Relaxed structures from a DFT study of CH3CH2CH2CH3 adsorbed on Al-terminated Ni2Al3(10-11)

They can include metastable forms and reference structures, such as a clean host or a free molecule. Learned potentials proposed many of the starting structures, and made any amorphous part.

A slab (Al60C4H10Ni30), relaxed in rev-vdW-DF2 with the first 50 atoms held:
104
Lattice="11.7163 0 0 -5.5533 10.3166 0 0 0 27.5" pbc="T T F"
Al 5.361 1.13 6
Al 1.908 3.193 6
Al -1.546 5.256 6
Al 6.716 7.32 6
Al 3.262 9.383 6
Al 2.685 0.572 6.108
Al 8.154 1.882 6.054
Al -0.769 2.635 6.108
Al 4.7 3.946 6.054
Al 7.493 4.698 6.108
Al 1.246 6.009 6.054
Al 4.039 6.762 6.108
Al -2.208 8.072 6.054
Al 0.585 8.825 6.108
Al 6.055 10.136 6.054
Ni 9.837 0.777 7.418
Ni 6.383 2.841 7.418
Ni 2.929 4.904 7.418
Ni -0.524 6.967 7.418
Ni -3.978 9.031 7.418
Ni 7.162 0.221 7.528
Ni 3.708 2.284 7.528
Ni 0.254 4.348 7.528
Ni -3.2 6.411 7.528
Ni 5.063 8.474 7.528
Al 2.598 0.427 8.839
Al -0.856 2.49 8.839
Al 7.407 4.553 8.839
Al 3.953 6.617 8.839
Al 0.499 8.68 8.839
Al 5.391 1.179 8.892
Al 8.184 1.932 8.946
Al 1.937 3.243 8.892
Al 4.73 3.995 8.946
Al -1.517 5.306 8.892
Al 1.276 6.059 8.946
Al 6.746 7.369 8.892
Al -2.178 8.122 8.946
Al 3.292 9.433 8.892
Al 6.085 10.185 8.946
Ni 7.074 0.074 10.257
Ni 3.62 2.138 10.257
Ni 0.166 4.201 10.257
Ni -3.287 6.264 10.257
Ni 4.975 8.328 10.257
Ni 0.945 1.582 10.366
Ni 9.207 3.645 10.366
Ni 5.753 5.708 10.366
Ni 2.299 7.771 10.366
Ni -1.155 9.835 10.366
Al 8.102 1.797 11.641
Al 4.649 3.861 11.642
Al 1.197 5.924 11.642
Al -2.259 7.986 11.641
Al 6.004 10.052 11.638
Al 2.608 0.444 11.708
Al -0.847 2.505 11.706
Al 7.42 4.578 11.718
Al 3.965 6.638 11.716
Al 0.514 8.702 11.716
Al 5.413 1.218 11.77
Al 1.959 3.281 11.774
Al -1.492 5.344 11.771
Al 6.769 7.409 11.771
Al 3.315 9.472 11.772
Ni 0.83 1.389 13.21
Ni 9.093 3.46 13.201
Ni 5.64 5.519 13.205
Ni 2.186 7.581 13.208
Ni -1.264 9.648 13.198
Ni 9.885 0.859 13.27
Ni 6.429 2.919 13.267
Ni 2.978 4.985 13.272
Ni -0.478 7.047 13.267
Ni -3.931 9.111 13.269
Al 7.988 1.605 14.418
Al -0.724 2.718 14.446
Al 4.532 3.659 14.42
Al 1.069 5.718 14.418
Al -2.372 7.802 14.419
Al 5.875 9.834 14.406
Al 2.732 0.642 14.454
Al 5.355 1.102 14.476
Al 1.898 3.169 14.48
Al 7.524 4.75 14.482
Al -1.575 5.243 14.476
Al 4.084 6.836 14.472
Al 6.714 7.287 14.476
Al 0.618 8.882 14.477
Al 3.237 9.365 14.478
H 6.126 10.277 16.839
H 10.054 1.921 17.127
H 2.444 0.18 17.363
H 0.821 2.181 17.592
H -3.715 8.851 17.683
C 0.328 0.102 17.884
C -3.796 9.904 17.994
C 10.447 2.065 18.15
C 0.172 1.575 18.252
H -1.357 3.135 18.389
H 5.814 9.802 18.502
H 9.785 1.506 18.831
H -3.428 9.981 19.03
H 0.55 1.731 19.278

A slab (Al60C4H10Ni30), relaxed in rev-vdW-DF2 with the first 50 atoms held:
104
Lattice="11.7163 0 0 -5.5533 10.3166 0 0 0 27.5" pbc="T T F"
Al 5.361 1.13 6
Al 1.908 3.193 6
Al -1.546 5.256 6
Al 6.716 7.32 6
Al 3.262 9.383 6
Al 2.685 0.572 6.108
Al 8.154 1.882 6.054
Al -0.769 2.635 6.108
Al 4.7 3.946 6.054
Al 7.493 4.698 6.108
Al 1.246 6.009 6.054
Al 4.039 6.762 6.108
Al -2.208 8.072 6.054
Al 0.585 8.825 6.108
Al 6.055 10.136 6.054
Ni 9.837 0.777 7.418
Ni 6.383 2.841 7.418
Ni 2.929 4.904 7.418
Ni -0.524 6.967 7.418
Ni -3.978 9.031 7.418
Ni 7.162 0.221 7.528
Ni 3.708 2.284 7.528
Ni 0.254 4.348 7.528
Ni -3.2 6.411 7.528
Ni 5.063 8.474 7.528
Al 2.598 0.427 8.839
Al -0.856 2.49 8.839
Al 7.407 4.553 8.839
Al 3.953 6.617 8.839
Al 0.499 8.68 8.839
Al 5.391 1.179 8.892
Al 8.184 1.932 8.946
Al 1.937 3.243 8.892
Al 4.73 3.995 8.946
Al -1.517 5.306 8.892
Al 1.276 6.059 8.946
Al 6.746 7.369 8.892
Al -2.178 8.122 8.946
Al 3.292 9.433 8.892
Al 6.085 10.185 8.946
Ni 7.074 0.074 10.257
Ni 3.62 2.138 10.257
Ni 0.166 4.201 10.257
Ni -3.287 6.264 10.257
Ni 4.975 8.328 10.257
Ni 0.945 1.582 10.366
Ni 9.207 3.645 10.366
Ni 5.753 5.708 10.366
Ni 2.299 7.771 10.366
Ni -1.155 9.835 10.366
Al 8.102 1.797 11.642
Al 4.65 3.861 11.641
Al 1.196 5.923 11.642
Al -2.257 7.988 11.637
Al 6.004 10.052 11.637
Al 2.607 0.441 11.706
Al -0.842 2.513 11.716
Al 7.418 4.576 11.717
Al 3.967 6.638 11.717
Al 0.513 8.703 11.717
Al 5.413 1.218 11.773
Al 1.961 3.281 11.772
Al -1.494 5.344 11.77
Al 6.769 7.408 11.771
Al 3.314 9.471 11.77
Ni 0.829 1.392 13.207
Ni 9.095 3.458 13.2
Ni 5.638 5.516 13.21
Ni 2.189 7.584 13.199
Ni -1.267 9.643 13.206
Ni 9.883 0.856 13.265
Ni 6.431 2.92 13.272
Ni 2.976 4.984 13.271
Ni -0.477 7.044 13.267
Ni -3.929 9.112 13.272
Al 2.735 0.656 14.446
Al 7.993 1.608 14.422
Al 4.52 3.644 14.416
Al 1.082 5.739 14.424
Al -2.384 7.773 14.402
Al 5.876 9.841 14.403
Al 5.363 1.095 14.479
Al -0.74 2.689 14.476
Al 1.876 3.18 14.477
Al 7.535 4.763 14.476
Al -1.553 5.225 14.476
Al 4.077 6.829 14.476
Al 6.7 7.293 14.475
Al 0.62 8.876 14.477
Al 3.239 9.363 14.476
H 2.193 0.166 16.959
H -1.756 8.523 17.048
H 5.85 10.131 17.233
H -4.251 8.166 17.388
H 0.205 1.427 17.789
C -3.804 10.202 17.94
C 0.297 0.348 17.986
C -2.185 8.242 18.029
H -2.087 7.152 18.134
C -3.637 8.698 18.139
H 2.346 0.432 18.691
H -1.554 8.719 18.795
H 11.559 0.14 18.967
H -4.047 8.411 19.123

A slab (Al60C4H10Ni30), relaxed in rev-vdW-DF2 with the first 50 atoms held:
104
Lattice="11.7163 0 0 -5.5533 10.3166 0 0 0 27.5" pbc="T T F"
Al 5.361 1.13 6
Al 1.908 3.193 6
Al -1.546 5.256 6
Al 6.716 7.32 6
Al 3.262 9.383 6
Al 2.685 0.572 6.108
Al 8.154 1.882 6.054
Al -0.769 2.635 6.108
Al 4.7 3.946 6.054
Al 7.493 4.698 6.108
Al 1.246 6.009 6.054
Al 4.039 6.762 6.108
Al -2.208 8.072 6.054
Al 0.585 8.825 6.108
Al 6.055 10.136 6.054
Ni 9.837 0.777 7.418
Ni 6.383 2.841 7.418
Ni 2.929 4.904 7.418
Ni -0.524 6.967 7.418
Ni -3.978 9.031 7.418
Ni 7.162 0.221 7.528
Ni 3.708 2.284 7.528
Ni 0.254 4.348 7.528
Ni -3.2 6.411 7.528
Ni 5.063 8.474 7.528
Al 2.598 0.427 8.839
Al -0.856 2.49 8.839
Al 7.407 4.553 8.839
Al 3.953 6.617 8.839
Al 0.499 8.68 8.839
Al 5.391 1.179 8.892
Al 8.184 1.932 8.946
Al 1.937 3.243 8.892
Al 4.73 3.995 8.946
Al -1.517 5.306 8.892
Al 1.276 6.059 8.946
Al 6.746 7.369 8.892
Al -2.178 8.122 8.946
Al 3.292 9.433 8.892
Al 6.085 10.185 8.946
Ni 7.074 0.074 10.257
Ni 3.62 2.138 10.257
Ni 0.166 4.201 10.257
Ni -3.287 6.264 10.257
Ni 4.975 8.328 10.257
Ni 0.945 1.582 10.366
Ni 9.207 3.645 10.366
Ni 5.753 5.708 10.366
Ni 2.299 7.771 10.366
Ni -1.155 9.835 10.366
Al 8.104 1.798 11.638
Al 4.648 3.86 11.642
Al 1.196 5.924 11.641
Al -2.258 7.988 11.642
Al 6.005 10.05 11.639
Al 2.613 0.45 11.718
Al -0.847 2.506 11.707
Al 7.418 4.572 11.711
Al 3.965 6.64 11.717
Al 0.512 8.702 11.716
Al 5.414 1.218 11.773
Al 1.959 3.281 11.773
Al -1.493 5.345 11.77
Al 6.769 7.407 11.772
Al 3.315 9.472 11.768
Ni 0.834 1.392 13.204
Ni 9.092 3.455 13.208
Ni 5.64 5.522 13.202
Ni 2.185 7.58 13.205
Ni -1.267 9.647 13.205
Ni 9.886 0.858 13.269
Ni 6.431 2.92 13.271
Ni 2.977 4.982 13.269
Ni -0.476 7.048 13.269
Ni -3.931 9.108 13.269
Al 7.978 1.584 14.407
Al -0.722 2.712 14.45
Al 4.536 3.668 14.421
Al 1.072 5.715 14.416
Al -2.377 7.791 14.42
Al 5.884 9.851 14.411
Al 2.719 0.628 14.479
Al 5.34 1.109 14.48
Al 1.904 3.162 14.479
Al 7.531 4.768 14.461
Al -1.565 5.239 14.471
Al 4.075 6.821 14.477
Al 6.698 7.297 14.48
Al 0.627 8.894 14.473
Al 3.252 9.352 14.469
H 8.454 1.418 17.069
H 10.71 0.166 17.166
H -1.143 2.719 17.218
H 8.303 3.958 17.309
H 0.362 0.902 18.041
C 8.724 1.938 18.013
H 6.89 3.13 18.006
C 10.987 0.76 18.056
C 10.242 2.092 18.073
C 7.977 3.266 18.104
H 8.389 1.26 18.818
H 10.735 0.151 18.938
H -1.199 2.664 18.977
H 8.171 3.764 19.067

A slab (Al60C4H10Ni30), relaxed in rev-vdW-DF2 with the first 50 atoms held:
104
Lattice="11.7163 0 0 -5.5533 10.3166 0 0 0 27.5" pbc="T T F"
Al 5.361 1.13 6
Al 1.908 3.193 6
Al -1.546 5.256 6
Al 6.716 7.32 6
Al 3.262 9.383 6
Al 2.685 0.572 6.108
Al 8.154 1.882 6.054
Al -0.769 2.635 6.108
Al 4.7 3.946 6.054
Al 7.493 4.698 6.108
Al 1.246 6.009 6.054
Al 4.039 6.762 6.108
Al -2.208 8.072 6.054
Al 0.585 8.825 6.108
Al 6.055 10.136 6.054
Ni 9.837 0.777 7.418
Ni 6.383 2.841 7.418
Ni 2.929 4.904 7.418
Ni -0.524 6.967 7.418
Ni -3.978 9.031 7.418
Ni 7.162 0.221 7.528
Ni 3.708 2.284 7.528
Ni 0.254 4.348 7.528
Ni -3.2 6.411 7.528
Ni 5.063 8.474 7.528
Al 2.598 0.427 8.839
Al -0.856 2.49 8.839
Al 7.407 4.553 8.839
Al 3.953 6.617 8.839
Al 0.499 8.68 8.839
Al 5.391 1.179 8.892
Al 8.184 1.932 8.946
Al 1.937 3.243 8.892
Al 4.73 3.995 8.946
Al -1.517 5.306 8.892
Al 1.276 6.059 8.946
Al 6.746 7.369 8.892
Al -2.178 8.122 8.946
Al 3.292 9.433 8.892
Al 6.085 10.185 8.946
Ni 7.074 0.074 10.257
Ni 3.62 2.138 10.257
Ni 0.166 4.201 10.257
Ni -3.287 6.264 10.257
Ni 4.975 8.328 10.257
Ni 0.945 1.582 10.366
Ni 9.207 3.645 10.366
Ni 5.753 5.708 10.366
Ni 2.299 7.771 10.366
Ni -1.155 9.835 10.366
Al 8.104 1.798 11.642
Al 4.65 3.859 11.642
Al 1.197 5.925 11.637
Al -2.258 7.989 11.637
Al 6.004 10.05 11.642
Al 2.612 0.45 11.717
Al -0.844 2.513 11.717
Al 7.421 4.574 11.717
Al 3.967 6.64 11.716
Al 0.508 8.694 11.706
Al 5.415 1.217 11.773
Al 1.961 3.281 11.77
Al -1.493 5.345 11.772
Al 6.768 7.408 11.771
Al 3.314 9.472 11.772
Ni 0.833 1.396 13.199
Ni 9.093 3.453 13.21
Ni 5.643 5.521 13.2
Ni 2.187 7.58 13.207
Ni -1.27 9.645 13.206
Ni 9.886 0.857 13.271
Ni 6.431 2.92 13.272
Ni 2.978 4.981 13.265
Ni -0.475 7.049 13.272
Ni -3.932 9.109 13.267
Al 7.975 1.581 14.416
Al 4.536 3.674 14.423
Al 1.072 5.712 14.403
Al -2.386 7.777 14.405
Al 0.637 8.91 14.445
Al 5.895 9.863 14.423
Al 2.714 0.626 14.478
Al 5.33 1.115 14.479
Al -0.727 2.7 14.475
Al 1.901 3.163 14.475
Al 7.531 4.766 14.476
Al -1.562 5.23 14.477
Al 4.074 6.814 14.476
Al 6.692 7.299 14.477
Al 3.266 9.349 14.476
H 0.592 8.151 16.959
H -1.891 8.659 17.044
H 1.444 5.771 17.259
H -1.046 6.29 17.414
H 2.633 6.984 17.797
C 0.551 7.638 17.946
C 1.635 6.568 18.001
C -1.937 8.163 18.033
H -2.947 7.745 18.148
C -0.858 7.091 18.154
H 0.759 8.43 18.688
H -1.804 8.955 18.787
H 1.664 6.081 18.989
H -0.919 6.607 19.145

A slab (Al60C4H10Ni30), relaxed in rev-vdW-DF2 with the first 50 atoms held:
104
Lattice="11.7163 0 0 -5.5533 10.3166 0 0 0 27.5" pbc="T T F"
Al 5.361 1.13 6
Al 1.908 3.193 6
Al -1.546 5.256 6
Al 6.716 7.32 6
Al 3.262 9.383 6
Al 2.685 0.572 6.108
Al 8.154 1.882 6.054
Al -0.769 2.635 6.108
Al 4.7 3.946 6.054
Al 7.493 4.698 6.108
Al 1.246 6.009 6.054
Al 4.039 6.762 6.108
Al -2.208 8.072 6.054
Al 0.585 8.825 6.108
Al 6.055 10.136 6.054
Ni 9.837 0.777 7.418
Ni 6.383 2.841 7.418
Ni 2.929 4.904 7.418
Ni -0.524 6.967 7.418
Ni -3.978 9.031 7.418
Ni 7.162 0.221 7.528
Ni 3.708 2.284 7.528
Ni 0.254 4.348 7.528
Ni -3.2 6.411 7.528
Ni 5.063 8.474 7.528
Al 2.598 0.427 8.839
Al -0.856 2.49 8.839
Al 7.407 4.553 8.839
Al 3.953 6.617 8.839
Al 0.499 8.68 8.839
Al 5.391 1.179 8.892
Al 8.184 1.932 8.946
Al 1.937 3.243 8.892
Al 4.73 3.995 8.946
Al -1.517 5.306 8.892
Al 1.276 6.059 8.946
Al 6.746 7.369 8.892
Al -2.178 8.122 8.946
Al 3.292 9.433 8.892
Al 6.085 10.185 8.946
Ni 7.074 0.074 10.257
Ni 3.62 2.138 10.257
Ni 0.166 4.201 10.257
Ni -3.287 6.264 10.257
Ni 4.975 8.328 10.257
Ni 0.945 1.582 10.366
Ni 9.207 3.645 10.366
Ni 5.753 5.708 10.366
Ni 2.299 7.771 10.366
Ni -1.155 9.835 10.366
Al 8.102 1.798 11.642
Al 4.65 3.861 11.641
Al 1.196 5.923 11.643
Al -2.258 7.988 11.638
Al 6.004 10.052 11.639
Al 2.608 0.444 11.707
Al -0.842 2.514 11.718
Al 7.419 4.576 11.718
Al 3.966 6.638 11.716
Al 0.514 8.703 11.718
Al 5.413 1.218 11.773
Al 1.961 3.28 11.773
Al -1.493 5.345 11.767
Al 6.768 7.408 11.771
Al 3.315 9.471 11.771
Ni 0.829 1.393 13.205
Ni 9.095 3.457 13.201
Ni 5.639 5.517 13.207
Ni 2.189 7.584 13.201
Ni -1.266 9.645 13.2
Ni 9.883 0.856 13.269
Ni 6.431 2.919 13.27
Ni 2.976 4.984 13.271
Ni -0.478 7.046 13.27
Ni -3.93 9.112 13.268
Al 2.734 0.653 14.449
Al 7.99 1.607 14.422
Al 4.523 3.649 14.415
Al 1.08 5.735 14.423
Al -2.38 7.785 14.408
Al 5.879 9.842 14.409
Al 5.36 1.096 14.479
Al -0.738 2.691 14.48
Al 1.879 3.177 14.479
Al 7.531 4.76 14.477
Al -1.558 5.228 14.469
Al 4.078 6.829 14.474
Al 6.704 7.292 14.476
Al 0.619 8.877 14.479
Al 3.239 9.362 14.478
H -2.104 8.625 16.831
H -4.181 10.174 16.991
H -2.143 6.207 17.635
H 7.439 7.707 17.607
H -0.561 6.973 17.909
C -2.245 8.367 17.905
C -4.326 9.831 18.032
C -1.624 7.004 18.193
C -3.735 8.44 18.234
H 6.309 9.852 18.239
H -1.702 9.156 18.455
H 1.713 0.257 18.684
H -1.694 6.76 19.265
H -3.89 8.117 19.279
